Relaxed structures from a DFT study of Sn on Ga's site near the interface of amorphous Al2O3 on amorphous InGaZnO4

They can include metastable forms and reference structures, such as a clean host or a free molecule. Learned potentials proposed many of the starting structures, and made any amorphous part.

A periodic cell (Al52Ga19In20O158SnZn20, net moment 1 μB), relaxed in HSE06:
270
Lattice="11 0 0 0 11 0 0 0 25.6374" pbc="T T T"
O 7.617 9.478 0.138
O 0.25 9.893 0.17
Sn 8.21 3.675 0.333
In 2.603 3.997 0.484
O 5.684 7.336 0.617
Zn 6.809 0.087 0.733
Zn 3.496 0.547 0.671
Ga 5.7 5.5 1.042
In 9.414 9.054 1.042
O 6.061 3.137 1.11
In 3.554 7.597 1.06
O 1.383 7.721 1.085
O 8.974 5.315 1.175
O 3.865 5.454 1.209
In 10.977 6.128 1.181
O 3.098 2.251 1.615
Zn 0.084 2.829 1.641
O 3.317 9.817 1.577
O 0.412 0.887 1.703
O 9.155 2.586 1.68
Zn 1.429 9.692 1.799
O 0.96 4.457 2.163
O 5.74 0.278 2.329
O 9.681 7.526 2.514
O 8.786 10.536 2.461
Ga 5.848 2.094 2.573
O 6.382 5.576 2.81
Zn 8.451 5.86 3.047
Ga 10.352 0.267 3.074
O 4.295 7.703 3.063
Ga 2.87 2.038 3.429
O 0.41 9.713 3.484
In 4.253 9.875 3.481
Zn 8.901 2.834 3.607
O 1.082 6.7 3.656
O 7.207 2.01 3.792
O 4.632 2.677 3.853
Zn 5.029 4.687 3.982
Ga 1.37 4.864 3.968
Ga 10.773 7.965 3.953
O 2.898 0.358 4.103
In 7.398 10.891 4.171
O 1.629 2.998 4.335
O 9.348 4.542 4.284
Zn 2.891 7.109 4.269
In 6.008 7.339 4.316
O 6.024 9.39 4.407
O 10.139 1.426 4.479
O 3.232 5.172 4.553
O 7.908 6.873 4.97
Zn 1.608 10.193 5.035
O 2.968 8.831 5.121
Ga 5.694 2.41 5.525
O 6.207 4.195 5.503
O 8.77 10.06 5.51
Zn 0.153 2.973 5.694
O 10.639 8.095 5.741
O 6.556 0.876 5.937
O 0.888 4.93 5.883
In 8.276 4.982 5.983
O 5.05 6.84 6.137
In 2.804 4.076 6.407
In 9.791 0.542 6.497
O 4.128 2.345 6.583
In 8.663 8.22 6.573
Zn 0.291 6.545 6.75
O 0.842 10.748 6.741
In 3.86 8.309 6.945
O 9.722 2.621 7.015
Zn 2.731 0.956 7.133
O 1.497 2.566 7.202
O 4.148 10.407 7.308
Zn 5.653 5.426 7.413
O 9.397 6.307 7.378
O 1.738 7.709 7.631
In 6.371 10.822 7.678
O 7.419 4.443 7.801
O 7.061 8.816 7.806
Ga 0.831 9.325 7.946
O 4.016 4.51 8.028
O 8.442 0.429 8.144
In 8.089 2.558 8.501
Ga 4.422 2.729 8.573
O 6.083 1.889 8.654
O 10.145 9.071 8.683
In 0.251 3.041 8.835
Zn 8.55 5.523 9.029
O 4.202 8.339 9.04
O 3.332 1.192 9.131
Ga 3.887 10.237 9.201
O 5.94 6.128 9.305
O 1.983 9.791 9.377
O 10.959 1.122 9.592
O 9.428 3.793 9.634
Zn 2.276 7.617 9.599
In 6.308 8.159 9.655
O 5.696 10.393 9.806
O 1.696 3.916 10.017
In 9.37 10.908 9.976
Zn 1.664 0.53 10.171
Ga 10.004 7.915 10.185
O 8.349 7.059 10.254
O 4.541 3.442 10.392
Ga 4.721 5.301 10.385
O 0.516 6.95 10.431
Zn 6.14 1.246 10.563
O 8.09 1.482 10.599
O 3.236 6.433 10.784
Ga 2.884 3.029 11.19
O 9.766 9.382 11.349
In 1.245 5.356 11.61
O 2.185 1.438 11.749
In 9.188 2.841 11.706
O 3.388 9.361 11.882
Zn 7.555 6.262 11.981
Ga 4.237 7.523 12.006
O 5.9 8.491 11.978
O 5.457 5.936 12.052
O 10.94 3.727 12.185
O 5.267 1.221 12.258
O 8.133 4.506 12.423
Zn 5.007 10.334 12.416
O 2.853 4.262 12.524
O 10.149 1.153 12.85
Ga 0.974 1.306 13.113
Ga 9.8 8.922 13.14
O 8.307 7.737 13.243
Zn 4.362 4.902 13.446
Ga 2.287 9.111 13.355
O 3.27 7.346 13.536
O 0.554 8.265 13.464
Ga 5.944 2.04 13.716
O 0.628 5.587 13.696
O 7.792 2.189 13.846
Ga 6.694 8.43 13.774
Al 0.005 3.99 13.931
O 1.538 10.763 13.937
O 5.878 3.842 14.042
Al 7.765 4.051 14.084
O 6.26 10.181 14.085
O 1.015 2.624 14.37
O 9.496 9.918 14.634
Al 0.665 6.968 14.69
In 9.306 1.042 14.816
O 9.485 3.867 14.863
O 7.475 5.565 15.062
O 3.113 9.228 15.129
O 5.746 7.599 15.231
Al 3.658 7.503 15.341
O 5.316 1.441 15.393
O 4.138 5.693 15.369
O 10.219 7.223 15.646
Al 1.95 10.439 15.667
Al 6.189 10.924 15.678
Al 5.836 5.668 15.836
O 1.993 6.764 15.786
O 3.076 3.401 15.873
Al 1.4 2.535 16.128
Al 2.496 5.053 16.14
Al 8.653 6.475 16.066
Al 9.84 8.958 16.105
O 7.823 0.295 16.242
O 2.235 1.001 16.324
O 10.53 1.874 16.45
Al 4.596 2.746 16.433
O 0.71 4.265 16.406
O 8.191 8.221 16.382
O 0.484 9.655 16.383
Al 9.842 3.575 16.687
O 5.745 4.084 16.794
O 5.541 9.748 16.802
Al 6.506 8.2 16.929
O 8.07 2.796 17.239
O 8.92 5.13 17.217
O 3.98 7.673 17.308
O 6.64 6.375 17.376
Al 7.282 4.307 17.625
O 2.734 10.164 17.715
Al 7.893 1.147 17.78
Al 4.202 9.319 17.847
O 4.283 1.911 17.942
O 2.602 5.218 17.907
O 1.535 2.532 18.119
Al 0.997 9.569 18.088
Al 2.629 1.037 18.16
Al 2.756 6.887 18.346
O 10.281 3.479 18.53
Al 1.118 4.316 18.488
O 10.177 9.067 18.513
O 1.379 7.934 18.564
O 6.478 0.53 18.661
Al 10.882 1.784 18.681
O 6.723 8.485 18.715
O 0.846 0.18 18.848
O 9.318 0.798 18.752
O 0.091 5.738 18.849
Al 7.2 6.775 19.136
Al 9.449 5.029 19.216
Al 10.686 7.414 19.243
O 7.446 4.734 19.336
O 8.931 6.82 19.34
Al 5.094 1.48 19.473
O 4.561 9.356 19.637
Al 9.489 10.277 19.619
Al 6.384 9.965 19.784
O 3.359 0.836 19.905
O 3.473 6.758 19.967
O 1.826 4.268 20.309
O 5.943 2.827 20.414
O 5.958 6.396 20.361
O 0.425 1.887 20.48
O 8.005 10.135 20.476
Al 0.946 0.178 20.721
Al 4.855 7.767 20.737
Al 6.145 4.638 20.763
O 2.015 9.724 20.814
O 5.631 0.366 20.92
O 9.752 4.678 20.943
Al 2.933 5.457 21.023
O 0.109 7.449 20.962
Al 3.699 10.388 20.956
O 10.423 10.341 21.067
Al 1.269 3.03 21.439
O 6.202 8.79 21.458
O 4.361 4.559 21.635
Al 6.58 1.734 21.719
Al 1.642 8.141 21.735
Al 0.058 5.765 21.775
O 3.617 8.331 21.97
O 1.838 6.285 22.135
Al 7.624 9.572 22.092
O 8.229 2.325 22.233
O 7.157 4.824 22.299
Al 8.867 4.195 22.413
O 0.992 0.399 22.534
O 2.652 2.455 22.48
O 0.43 3.986 22.633
O 3.843 10.944 22.73
Al 10.611 10.179 22.842
Al 4.119 3.333 22.886
O 7.119 0.095 23.046
O 9.79 5.975 23.024
O 9.069 9.042 22.951
O 5.559 2.287 23.096
O 0.745 8.794 23.245
Al 2.442 0.855 23.286
O 5.023 6.524 23.543
Al 6.554 5.807 23.646
Al 4.138 7.988 23.599
Al 5.361 10.891 23.646
Al 8.456 1.316 23.694
Al 9.297 7.454 23.741
O 9.935 0.439 24.108
O 7.581 7.181 24.137
O 9.273 3.719 24.202
O 5.387 9.189 24.163
Al 0.065 3.922 24.319
O 4.069 3.43 24.664
O 2.834 8.104 24.739
O 2.116 0.569 24.948
Al 5.646 2.535 25
Al 1.032 8.377 24.986
O 7.485 1.914 25.07
O 6.625 4.752 25.107
Al 6.566 8.265 25.103
O 5.179 0.759 25.206
O 0.999 5.098 25.222
O 10.255 7.627 25.225
O 0.446 2.527 25.309
Al 0.385 0.718 25.444

A periodic cell (Al104Ga39In40O316SnZn40, charge +1), relaxed in HSE06:
540
Lattice="11 11 0 -11 11 0 0 0 25.6374" pbc="T T T"
O -3.41 9.371 0.21
O 7.62 9.536 0.185
O 0.222 9.893 0.213
O 0.28 20.9 0.221
Ga -2.66 3.729 0.276
Sn -2.807 14.666 0.351
In 2.612 3.959 0.479
In 2.616 14.989 0.513
O -5.293 7.169 0.641
Zn 6.906 11.265 0.645
O 5.686 7.388 0.661
Zn -7.466 11.492 0.697
Zn 3.515 11.58 0.65
Zn -4.319 10.915 0.764
O -1.985 5.303 1.042
Ga -5.303 16.55 1.041
Ga -5.297 5.298 1.097
In -0.011 6.115 1.136
In -7.408 7.524 1.088
In 3.543 7.601 1.06
O 1.378 7.734 1.102
In -1.585 9.027 1.088
O -4.904 14.09 1.106
O 1.395 18.684 1.104
In -1.582 20.082 1.053
O 3.864 5.453 1.202
O 5.816 14.234 1.187
O -2.02 16.301 1.212
In -0.038 17.122 1.168
O 3.851 16.411 1.331
O -1.896 2.668 1.605
Zn 0.011 2.871 1.598
O -7.664 9.746 1.59
O 3.324 9.846 1.583
O -7.845 13.218 1.612
O 2.998 13.228 1.638
O 0.428 0.946 1.716
O 0.381 11.879 1.748
O -1.874 13.578 1.714
Zn 0.063 13.826 1.666
Zn -9.542 9.611 1.822
Zn 1.439 9.72 1.81
O 0.977 4.444 2.146
O 0.904 15.466 2.212
O -5.405 11.265 2.274
O 5.823 11.293 2.319
O -1.33 7.474 2.528
O 8.843 10.557 2.497
O -1.298 18.538 2.524
O -2.201 10.465 2.58
Ga -5.15 13.047 2.56
Ga 5.834 13.111 2.578
O -4.622 16.586 2.821
O -4.584 5.566 2.873
Zn -2.538 5.752 2.895
O -6.648 7.691 3.105
O 4.296 7.712 3.06
Ga -0.637 11.251 3.14
Ga 10.408 11.289 3.086
Zn -2.529 16.843 3.058
Ga -8.094 13.007 3.412
Ga 2.857 13.021 3.449
Zn -2.118 2.848 3.518
O 0.417 9.679 3.499
In -6.708 9.856 3.488
In 4.283 9.887 3.461
O 0.445 20.723 3.5
O 1.107 6.677 3.649
Zn -2.13 13.782 3.635
O 1.117 17.716 3.727
O -3.818 12.908 3.816
O 7.193 13.047 3.811
Ga 1.406 4.844 3.935
O -6.337 13.656 3.859
O 4.613 13.66 3.88
Ga -0.222 7.916 3.95
Zn -5.948 15.654 3.976
Zn 5.018 15.684 4.002
Ga 1.355 15.864 3.995
Ga -0.202 18.975 3.954
In 7.402 10.908 4.127
O -8.068 11.339 4.114
O 2.909 11.34 4.129
O -1.697 4.551 4.249
O 1.694 2.984 4.335
Zn 2.899 7.107 4.26
In -4.923 7.345 4.34
In 6.014 7.335 4.279
In -3.481 10.86 4.348
O -1.685 15.494 4.311
Zn 2.945 18.093 4.31
O -4.911 9.41 4.397
O 6.046 9.385 4.39
O 1.63 13.987 4.368
O -0.849 1.455 4.483
O 3.262 5.168 4.537
O -0.897 12.389 4.557
O 3.221 16.149 4.582
O -3.085 17.87 4.946
Zn 1.618 10.144 5.026
Zn -9.354 10.18 5.043
O -3.081 6.928 5.121
O -7.993 8.829 5.146
O 3.003 8.813 5.13
O 8.765 10.073 5.5
Ga -5.256 13.367 5.524
Ga 5.702 13.398 5.518
O -4.764 15.161 5.496
O 6.182 15.195 5.538
Zn 0.167 2.934 5.66
O -0.31 8.052 5.736
O -2.164 10.073 5.742
Zn 0.123 13.891 5.681
O -0.367 19.1 5.744
O 0.894 4.879 5.839
O 6.574 11.867 5.928
O 0.853 15.893 5.907
In -2.726 5.001 5.967
In -2.746 15.992 5.984
O -5.958 6.83 6.126
O 5.106 6.817 6.123
O -4.33 11.899 6.064
In 2.818 4.014 6.339
In 2.784 15.019 6.392
In 9.792 11.535 6.495
In -2.341 19.227 6.543
O -6.841 13.306 6.557
O 4.135 13.304 6.587
Zn 0.333 6.489 6.723
In -2.239 8.195 6.722
O -10.163 10.728 6.728
Zn 0.29 17.539 6.729
O 0.908 10.703 6.756
In -1.143 11.489 6.8
In 3.906 8.271 6.935
O -1.244 2.596 7.032
In -7.098 8.309 6.964
Zn -8.23 11.925 7.12
Zn 2.754 11.905 7.106
O -1.261 13.582 7.102
O 1.519 2.526 7.175
O 1.493 13.516 7.196
O -6.809 10.396 7.329
O 4.188 10.364 7.3
Zn -5.356 5.385 7.385
O -1.533 6.217 7.388
Zn -5.354 16.401 7.419
O -1.623 17.318 7.36
O 1.818 7.624 7.597
O 1.738 18.697 7.627
In 6.382 10.811 7.662
O -3.556 4.423 7.793
O 7.064 8.799 7.779
In -4.548 10.821 7.797
O -3.572 15.441 7.809
O -3.934 8.799 7.863
Ga 0.877 9.223 7.891
Ga 0.834 20.312 7.937
O 3.997 4.488 7.977
O 3.997 15.476 8.01
O 8.447 11.415 8.144
O -2.525 11.419 8.427
O -0.826 8.877 8.487
In 8.099 13.547 8.508
Ga -6.598 13.726 8.546
In -2.922 13.573 8.559
Ga 4.422 13.699 8.56
O -4.93 12.912 8.663
O 6.091 12.877 8.657
O -0.849 20.072 8.68
In 0.261 3.016 8.799
In 0.253 14.044 8.818
Zn -2.41 5.481 9.03
O 4.231 8.305 9.033
Zn -2.462 16.558 9.019
O -6.787 8.326 9.061
O 3.354 12.137 9.101
O -7.667 12.189 9.113
Ga -7.101 10.225 9.215
Ga 3.908 10.193 9.193
O -5.087 6.1 9.275
O 5.939 6.102 9.312
O 1.992 9.729 9.341
O -9.007 9.776 9.361
O -0.033 12.067 9.448
O -0.026 1.092 9.536
O -1.546 3.764 9.643
Zn 2.27 7.567 9.584
In 6.317 8.145 9.635
O -1.54 14.857 9.645
Zn 2.261 18.593 9.591
In -4.689 8.118 9.678
O 5.728 10.363 9.787
O -5.325 10.423 9.868
O 1.667 3.912 10.009
In 9.38 10.92 9.984
O 1.652 14.918 10.039
Ga -1.011 7.927 10.089
Zn -9.327 11.522 10.14
Zn 1.674 11.505 10.066
O -2.657 7.04 10.221
O -2.672 18.1 10.237
Ga -0.997 18.928 10.185
Ga 4.717 5.294 10.41
O 0.49 6.946 10.41
O -6.482 14.436 10.377
O 4.502 14.425 10.376
Ga 4.697 16.282 10.357
O 0.492 17.933 10.423
In -1.602 11.214 10.456
Zn 6.154 12.221 10.558
Zn -4.961 12.355 10.575
O 8.1 12.486 10.592
O -3.024 12.732 10.684
O 3.234 6.426 10.782
O 3.21 17.406 10.777
Ga 2.856 3.037 11.188
Ga 2.857 14.027 11.192
O -1.257 9.362 11.289
O -1.242 20.393 11.342
In 1.186 5.338 11.607
In 1.207 16.345 11.642
In -1.796 2.833 11.734
O -8.824 12.43 11.714
O 2.154 12.412 11.663
In -1.84 14.067 11.721
O -7.605 9.343 11.855
O 3.4 9.365 11.851
O -5.56 5.92 12.022
Zn -3.442 6.255 11.964
Ga -6.775 7.505 11.986
Ga 4.235 7.521 12.001
O -5.095 8.464 11.954
O 5.91 8.476 11.988
Zn -3.492 17.376 11.999
O 5.438 5.935 12.065
O 5.258 12.217 12.238
O -0.049 3.694 12.258
O -5.772 12.221 12.282
O -0.042 14.7 12.311
O -2.879 4.503 12.398
Zn -5.979 10.322 12.364
Zn 5.002 10.331 12.427
O 2.842 4.274 12.515
O -0.905 12.026 12.52
O -2.9 15.646 12.469
O 2.822 15.228 12.554
O -0.865 1.093 12.813
Ga 0.901 12.255 12.976
Ga 0.958 1.276 13.071
Ga -1.199 8.899 13.091
Ga -1.197 19.974 13.148
O -2.697 7.743 13.215
Ga -8.701 9.109 13.34
Ga 2.283 9.112 13.32
O -2.695 18.796 13.259
O 0.545 8.267 13.424
Zn 4.357 15.889 13.427
Zn 4.349 4.889 13.466
O 3.261 7.372 13.528
O 3.266 18.342 13.52
O 0.547 19.294 13.454
O 0.6 5.61 13.659
Ga -5.037 13.03 13.71
Ga 5.938 13.037 13.698
O 0.586 16.631 13.668
Ga -4.31 8.425 13.764
Ga 6.689 8.461 13.807
O -3.176 13.209 13.78
O 7.786 13.179 13.794
O -9.438 10.757 13.913
O 1.497 10.751 13.872
Al 0.063 3.993 14.039
O -5.121 14.827 14.04
O 5.878 14.842 14.031
Al -3.235 4.047 14.063
O -4.732 10.179 14.066
O 6.239 10.206 14.095
Al 0.055 15.016 14.111
Al -3.266 15.1 14.102
O 1.023 2.546 14.347
O 0.845 13.429 14.343
O -1.493 9.964 14.556
Al 0.652 6.98 14.661
O 9.499 9.952 14.651
Al 0.648 18 14.681
O -1.542 3.81 14.846
In -1.689 12.077 14.764
In 9.307 12.076 14.81
O -1.584 14.855 14.873
O -3.517 5.568 15.04
O -7.877 9.224 15.117
O 3.088 9.253 15.108
O -3.553 16.608 15.082
O -5.256 7.59 15.214
Al -7.348 7.497 15.329
Al 3.634 7.529 15.339
O 5.734 7.633 15.253
O 4.127 5.718 15.358
O -5.654 12.451 15.392
O 5.305 12.459 15.378
O 4.128 16.684 15.353
O -0.804 7.253 15.598
Al -9.034 10.444 15.649
Al 1.908 10.454 15.615
Al -4.803 10.919 15.667
Al 6.178 10.95 15.693
O -0.788 18.249 15.656
O 3.088 3.418 15.843
Al -5.164 5.665 15.807
O 1.973 6.785 15.762
O 3.053 14.384 15.812
O 1.985 17.771 15.764
Al -5.185 16.73 15.868
Al -1.178 8.99 16.034
O 0.671 15.256 16.04
Al 1.424 2.535 16.093
O 0.684 4.274 16.141
Al 2.46 5.062 16.104
Al -2.359 6.496 16.056
Al 1.376 13.51 16.075
Al 2.454 16.038 16.079
Al -2.357 17.508 16.074
Al -1.158 19.987 16.119
O -3.164 11.317 16.212
O 7.815 11.333 16.237
O -2.817 8.259 16.344
O -8.742 12.005 16.312
O 2.214 11.993 16.309
O 8.186 8.255 16.387
O 0.453 9.678 16.366
Al -6.388 13.774 16.41
Al 4.584 13.763 16.412
O 0.497 20.67 16.372
O -0.453 1.881 16.473
O -0.517 12.876 16.472
Al -1.152 3.588 16.667
Al -1.221 14.573 16.68
O -5.458 9.742 16.789
O 5.527 9.772 16.817
O -5.263 15.126 16.794
O 5.746 15.094 16.781
Al -4.492 8.202 16.919
Al 6.51 8.241 16.953
O -2.054 5.153 17.198
O 8.092 13.822 17.244
O -2.086 16.156 17.22
O -4.327 6.378 17.348
O -7.027 7.657 17.296
O 3.956 7.686 17.301
O -2.952 13.824 17.262
O -4.366 17.413 17.402
Al -3.709 4.331 17.611
Al -3.734 15.347 17.642
O -8.25 10.17 17.706
O 2.719 10.18 17.721
Al -6.797 9.305 17.839
Al -3.105 12.157 17.763
Al 7.898 12.173 17.785
O 2.542 5.226 17.873
Al 4.18 9.331 17.855
O -6.698 12.94 17.919
O 4.273 12.938 17.927
O 2.504 16.198 17.854
O 1.556 2.58 18.069
Al 0.984 9.588 18.077
Al -8.353 12.057 18.136
Al 2.618 12.056 18.144
O 1.515 13.581 18.053
Al 1.007 20.59 18.075
Al 2.74 6.89 18.346
Al 2.725 17.868 18.313
O -0.666 3.518 18.502
O -0.808 9.088 18.546
O -0.691 14.522 18.497
O 1.373 18.948 18.543
O -0.817 20.105 18.517
Al -0.103 1.795 18.626
Al 1.16 4.313 18.62
O 1.379 7.957 18.571
O -4.517 11.53 18.642
Al -0.131 12.796 18.646
Al 1.14 15.302 18.649
O -4.284 8.478 18.705
O 6.738 8.522 18.732
O 6.48 11.565 18.658
O 9.332 11.821 18.746
O -10.12 11.207 18.828
O 0.841 11.21 18.831
O -1.695 11.821 18.76
O 0.127 5.753 18.892
O 0.112 16.748 18.902
Al -3.792 6.771 19.136
Al -1.532 5.052 19.203
Al -1.555 16.061 19.22
Al -3.794 17.814 19.161
O -3.538 4.753 19.323
O -2.056 6.835 19.327
Al -0.301 7.44 19.271
O -2.055 17.852 19.328
Al -0.304 18.448 19.25
Al -5.884 12.512 19.447
O -3.545 15.77 19.35
Al 5.097 12.524 19.471
O -6.441 9.359 19.634
O 4.548 9.37 19.638
Al -1.508 10.298 19.627
Al 9.481 10.307 19.637
Al -4.614 9.966 19.774
Al 6.375 9.997 19.798
O -7.623 11.88 19.878
O 3.324 11.899 19.891
O 3.456 17.733 19.928
O 3.481 6.752 19.956
O 1.899 4.25 20.336
O 0.466 1.914 20.441
O -5.047 6.394 20.351
O 5.965 6.426 20.384
O 0.431 12.923 20.449
O 5.971 13.822 20.444
O -5.043 13.853 20.408
O 1.855 15.242 20.353
O -2.995 10.115 20.472
O 7.995 10.203 20.499
Al -6.162 7.758 20.723
Al 4.852 7.8 20.745
Al -10.034 11.198 20.708
Al 0.957 11.209 20.714
O -8.938 9.755 20.836
O 2.045 9.767 20.842
Al 6.15 15.63 20.776
Al -4.841 15.668 20.794
O -1.22 4.703 20.931
Al -7.263 10.454 20.922
Al 3.732 10.479 20.949
O -5.367 11.384 20.898
O 5.561 11.377 20.89
O -1.258 15.706 20.947
O 0.11 7.468 20.999
Al 2.934 16.476 21.047
O 0.117 18.504 20.968
Al 2.966 5.48 21.058
O -0.571 10.368 21.071
O -0.556 21.371 21.068
Al 1.323 2.999 21.456
O -4.822 8.797 21.462
O 6.204 8.823 21.459
Al 1.251 14.017 21.492
O 4.362 15.58 21.639
O 4.388 4.581 21.671
Al -4.42 12.753 21.711
Al 0.077 5.767 21.791
Al 1.665 8.169 21.754
Al 6.595 12.694 21.795
Al 0.028 16.815 21.778
Al 1.653 19.168 21.759
O -7.394 8.219 21.994
O 3.612 8.297 21.993
O 1.841 6.29 22.143
Al -3.367 9.532 22.083
Al 7.593 9.662 22.128
O 1.803 17.279 22.138
O -2.764 13.312 22.241
O 8.26 13.356 22.23
O -3.81 4.838 22.286
O -3.833 15.846 22.334
Al -2.116 4.189 22.375
Al -2.12 15.214 22.438
O -9.99 11.454 22.523
O 0.974 11.459 22.529
O -8.294 13.437 22.491
O 2.643 13.484 22.527
O 0.472 3.974 22.618
O 0.366 14.975 22.649
O -7.127 10.901 22.72
Al -0.385 10.187 22.84
O 3.837 10.978 22.752
O -1.926 8.987 22.938
Al -6.846 14.341 22.91
Al 4.12 14.371 22.912
Al -0.39 21.248 22.858
O 9.061 9.131 22.982
O 7.014 11.159 23.003
O -1.23 17.048 23.012
O -1.186 5.894 23.084
O -3.88 11.039 23.053
O -5.416 13.295 23.094
O 5.584 13.386 23.118
O 0.767 8.833 23.26
Al -8.519 11.831 23.291
Al 2.427 11.87 23.308
O 0.757 19.847 23.267
O -5.949 6.442 23.617
O 5.035 6.54 23.605
Al -6.858 7.89 23.621
Al 4.149 8.005 23.624
Al -5.62 10.782 23.642
Al -4.42 5.712 23.699
Al 5.344 10.936 23.698
Al -2.565 12.273 23.686
Al -4.421 16.847 23.687
Al -1.711 18.523 23.745
Al -1.699 7.407 23.756
Al 8.682 12.698 23.84
O -1.084 11.404 24.112
O -1.668 3.518 24.18
O -3.396 7.098 24.168
O -5.606 9.096 24.203
O 5.368 9.227 24.208
O 10.003 11.536 24.165
O -1.741 14.798 24.234
O -3.419 18.248 24.167
Al 0.118 3.916 24.305
Al 0.049 14.905 24.346
O -6.896 14.399 24.688
O 4.06 14.506 24.678
O 2.83 8.118 24.754
O 2.84 19.041 24.762
Al 1.031 8.397 24.999
O -8.835 11.516 24.953
O 2.084 11.561 24.966
O -3.505 12.935 25.036
Al -5.333 13.467 24.996
Al 5.718 13.687 25.024
Al 1.047 19.383 25.002
O -4.308 4.574 25.094
Al -4.438 8.138 25.14
Al 6.565 8.328 25.147
O 1.031 5.115 25.196
O -0.729 7.636 25.221
O -5.795 11.69 25.179
O 5.175 11.86 25.221
O 7.503 12.97 25.169
O -4.347 15.821 25.169
O 1.002 16.065 25.248
O -0.739 18.653 25.234
O 0.6 2.557 25.315
O 0.376 13.503 25.337
Al 0.45 0.731 25.477
Al 0.355 11.707 25.472
